DFT results

According to r²SCAN+rVV10, an N atom (in a molecule with no bond to the surface; bonded to 2 C and Zr; one of 4 alike) of intact adsorbed Zr(NMe2)4 on α-cristobalite SiO2(101) with 4.9 single silanols per nm² (coverage 0.61 per nm²) (remark: at best metastable, as a reacted form is lower) has an interatomic distance between bonded N and C atoms of 1.45 angstrom, an interatomic distance between bonded N and Zr atoms of 2.02 angstrom and a height above the topmost non-hydrogen atom of the adsorbate-free surface of 2.7 angstrom. According to r²SCAN+rVV10, an N atom (in a molecule with no bond to the surface; bonded to 2 C and Mo; one of 2 alike) of intact adsorbed Mo(NtBu)2(NMe2)2 on hydroxyl-covered (0001) face of alpha-Al2O3 bearing 15.3 bridged OH groups per square nanometre (surface coverage 0.73 nm⁻²) has an interatomic distance between bonded N and C atoms of 1.45 angstrom, an interatomic distance between bonded N and Mo atoms of 1.97 angstrom and a height above the topmost non-hydrogen atom of the adsorbate-free surface of 3.3 angstrom. According to r²SCAN+rVV10, an N atom (in C4H13N2OTi; bonded to 2 C and Ti) of the adsorbed product of the step O-Ti(NMe2)3* + H2O → O-Ti(NMe2)2(OH)* + HNMe2 (earlier: Ti(NMe2)4 binds at O-H and loses NMe2 as HNMe2) on amorphous Ta2O5 with 4.7 OH per nm² (coverage 0.79 per nm²) (remark: one small patch, and a learned potential made the glass; the surface is metastable, as it has a lower form; the product may have lower forms) has an interatomic distance between bonded N and C atoms of 1.44 angstrom, an interatomic distance between bonded N and Ti atoms of 1.86 angstrom and a height above the topmost non-hydrogen atom of the adsorbate-free surface of 0.0 angstrom.